Simulation summary

YAs₀.₇₅V₀.₂₅O₄ in I4₁/amd, disordered solid solution by r2SCAN → mixing enthalpy ΔH_mix -0.4 meV per atom, interaction parameter of mixing Ω_mix -0.014 eV per shared site, mass per unit volume 4.67 g/cm^3, deviation from Vegard's law, (V − V_Vegard)/V_Vegard 0.0 %
spinel Y2MgS4 in Fd-3m, interstitial Y, in the growth that favours it most by r²SCAN with HSE06 band edges (remark: further charges may be stable) → E_form (EF at midgap) -1.62 eV
hexagonal perovskite BaNiO₃, O-site C, defect formation energy minimized over growth conditions by r²SCAN with HSE06 band edges → charge-state +2 formation energy (EF at the VB maximum) 4.47 eV, charge-state +1 formation energy (EF at the VB maximum) 3.49 eV
cubic In₇AlP₈ in F4̄3m, In vacancy defect, site at 0 0 0, multiplicity 4, Wyckoff letter a by r²SCAN+rVV10 with HSE06 band edges (remark: further charges may be stable) → full width at half maximum of the emission band at 300 K for hole capture at charge 0 0.27 eV
monoclinic HfO2 in P21/c, W on Hf's site by r2SCAN (remark: some electrons of W_Hf(-3) may be the host's own) → metastable transition level ε(-3/-2) measured from the VBM 4.73 eV
AlN, Al-site Ga complexed with N-site C by PBE0 → binding energy Eb for C_N (q = +1) + Ga_Al (q = 0) → (C_N-Ga_Al) (q = +1) (> 0 is attractive) 0.22 eV, binding energy Eb for C_N (q = 0) + Ga_Al (q = 0) → (C_N-Ga_Al) (q = 0) (> 0 is attractive) 0.23 eV, binding energy Eb for C_N (q = -1) + Ga_Al (q = 0) → (C_N-Ga_Al) (q = -1) (> 0 is attractive) 0.26 eV
monoclinic In₂Sn₃S₇ in P2₁/m, (101)-oriented surface, Sn termination above S, from the bulk band edges by HSE06 → E_vac − E_CBM 4.9 eV
layered perovskite Sr2RuO4 in I4/mmm, dilute Sb solute by r2SCAN (remark: it replaces Ru) → enthalpy of solution at saturation 0.36 eV, volume difference relative to the pure host 5.8 Å³ per solute atom
h-BN, native N interstitial by r²SCAN+rVV10 with HSE06 band edges → number of singly occupied orbitals in the +1 charge state 2, number of singly occupied orbitals in the 0 charge state 1, number of singly occupied orbitals in the -1 charge state 0.00, number of singly occupied orbitals in the -3 charge state 0.00
Cd2TeSe in P-4m2, interstitial Te by r²SCAN+rVV10 with HSE06 band edges → E_ZPL (electron capture, initial charge +1) 1.04 eV, reorganisation energy λ for electron capture by a centre of charge +1 0.30 eV, average phonon energy ⟨ħω⟩ for electron trapping at a defect of charge +1 14 meV, Huang–Rhys factor S (lower bound, electron capture, q = +1) 21.7, classical electron capture barrier for charge state +1 0.47 eV, emission maximum assuming radiative electron capture by a center of charge +1 0.75 eV
rutile SnO₂, interstitial vanadium diffusion, q=+4, unpaired electrons: 1 by r2SCAN (remark: this method missed its lab check) → migration barrier along [0 0 1] 0.66 eV
Fe6Ge5 in C2/m, (001) surface, ending in 2 Ge over 2 Fe by r2SCAN → work function 4.5 eV
monoclinic GaS in C2/m by r²SCAN+rVV10 → computed 1L band gap 2.86 eV, computed monolayer direct band gap 2.94 eV
HfW2O8 in P-3m1, (0001) surface, ending in O over W by r²SCAN+rVV10 → shift of the outer O atoms toward the vacuum, relative to the slab midplane 0.02 Å
orthorhombic CaRh₂B₂ in Fddd, (001)-oriented surface, Rh termination above CaB₂ by r2SCAN → surface formation energy 2.0 J/m2
cubic Sr₂FeNbO₆ in Fm3̄m, (111)-oriented surface, a half-occupied layer of Fe termination above SrO₃, from the bulk band edges by r²SCAN+U → ionization potential (IP) 4.5 eV
α-MnS in Fm3̄m, vacancy-mediated S self-diffusion, ion charge: -2, path: the easiest by HSE06 on a learned potential's paths → diffusion energy barrier 1.60 eV
TiPd2 in I4/mmm, (101) surface, ending in Pd over Ti by r2SCAN → isotropic surface stress f (tensile positive) 2.9 N/m
quartz (SiO₂) in P3₂21, Si-site Zr complexed with Si-site B by PBE0 (remark: the host may rearrange around B_Si–Zr_Si(+1)) → transition level ε(0/+1) measured from the VBM 0.74 eV
BaAuSF in Cmme, La on Ba's site, in the growth that favours it most by r²SCAN with HSE06 band edges (remark: further charges may be stable) → E_form (EF at midgap) 1.06 eV
rhombohedral Ca₄ZnSn₂ in R3̄m, (0001)-oriented surface, Ca termination above Sn by r2SCAN → shift of the outer Ca atoms toward the vacuum, relative to the slab midplane -0.10 Å
ZnO, neutral O vacancy defect, O-rich chemical potentials by r2SCAN → energy of formation 4.1 eV
orthorhombic Ba₂In₂O₅ in Pmm2, (100)-oriented surface, In₂O₃ termination above Ba₂O₂ and, on the other side, Ba₂O₂ termination above In₂O₃ by r2SCAN → mean specific surface energy 0.81 J/m2, depth of empty surface states below the conduction band minimum 0.34 eV, mean tensile surface stress τ (in-plane average) 1.5 N/m
orthorhombic BaNiF₄ in Cmc2₁, neutral F vacancy defect, 4a site (0, 0.33, 0.77), F-rich conditions by r²SCAN+U → change in net magnetic moment 1 μ_B